Simulation summary

HSE06+D3(BJ) predicts that HfVSn2S8 in P3m1 (spins ferromagnetic) (remark: doubtful) has a calculated bandgap of 0.31 eV.

TASK predicts that PrSeCl in P4/nmm (on the lattice of PrTeCl) has a maximum site-projected spin moment of 1.924 μ_B.

DFT-PBEsol predicts that GaLiPdBa in R3m has a cell volume per atom of 23.7 Å3/atom.

PET-MAD-S 1.6 (machine-learned potential) gives ordered IrAl0.5Ga0.5 in Fm-3m a cell volume per atom of 13.7 Å3/atom.

DFT-HSE06 gives SrTaO2 in C2/m (on the lattice of CaTaO2) a mean density of states in a window of roughly ±0.2 eV centred on EF of 0.279 states/eV per atom.

DFT-PBEsol gives Al4Ru5 in I4/mmm (remark: doubtful) a mean density of states in a window of roughly ±0.2 eV centred on EF of 0.720 states/eV per atom.

DFT-HSE06 gives MgAgCaSr in P-1 a mean density of states in a window of roughly ±0.4 eV centred on EF of 0.598 states/eV per atom.

DFT-r2SCAN gives orthorhombic Sr2Ge in Pnma (on the lattice of Sr2Si) a nearest-neighbor distance averaged over all atoms of 3.203 Å and a Ge-site bond length averaged over the 9 nearest neighbours of 3.407 Å.

DD-RSH-CAM predicts that MgTlSbBr6 in P312 (pressure: 1 GPa) has a calculated Eg^dir of 4.083 eV.

PET-OMat-S (machine-learned potential) predicts that Hg2ZnS2Se in Cmc21 has a formation energy per atom of -0.34 eV atom⁻¹.

HSE06+BSE gives ordered YGa2Sc0.5Al0.5N4 in Amm2 a spectral reflectance at 589 nm of 19.88 % and an index of refraction at 589 nm of 2.609.

PET-OMat-S (machine-learned potential) predicts that Pd6PtCr in P4/mmm has a bulk modulus K of 104 GPa.

DFT-r2SCAN gives scandium sesquiselenide in Fddd ((001)-plane biaxial strain: -2%) a cell volume per atom of 23.6 Å3/atom.

DFT (LDA) gives PtTiSi2 in Pmmm (uniaxial strain ∥ [010]: -3%) a calculated bandgap of 0.00 eV.

DFT-PBEsol gives WRu4 in I4/m a bulk modulus K of 336 GPa.

HSE12s predicts that ordered In0.5Al1.5NP in P3m1 has a calculated Eg^dir of 0.404 eV.

DFT-r2SCAN gives Bi2ScKO6 in R3 (ordered R3 structure with 50% unlike-atom pairs) a formation energy per atom of -1.91 eV atom⁻¹.

TPSS gives ordered Sn0.2Ge0.8S0.6Te0.4 in R3m (+2.4% (0001) biaxial strain, out-of-plane dimension fixed) an average electron effective mass of 0.29 m₀.

DFT-r2SCAN predicts that InHg2CuS4 in Cm ((100)-plane biaxial strain: -2.4%) has a cell volume per atom of 22.9 Å3/atom.

MACE-MPA-0 (machine-learned potential) predicts that TaV8 in I4/mmm ((001)-plane biaxial strain: +1.5%) has a total energy per atom referenced to zero strain of 4.731 meV atom⁻¹ and an avg. in-plane stress (+ = tension) of 3.564 GPa.

DFT-r2SCAN predicts that PbTi4C2Se in P-6m2 has a formation energy per atom of -0.99 eV atom⁻¹.

HSE06+D3 gives C10H6Te2 in P-1 a calculated bandgap of 2.78 eV.

DFT-r2SCAN predicts that Al6NiTi in C2 (uniaxial strain ∥ [100]: -0.8%) has an a-axis length of 8.757 Å, a b of 11.64 Å, a lattice parameter c of 7.656 Å, a crystal density of 3.792 g/cm3, a nearest-neighbor distance averaged over all atoms of 2.673 Å and a minimum first-shell distance around Al of 2.633 Å.

DFT-r2SCAN predicts that Nb5W in Cmmm has a mean density of states in a window of roughly ±0.2 eV centred on EF of 1.195 states/eV per atom.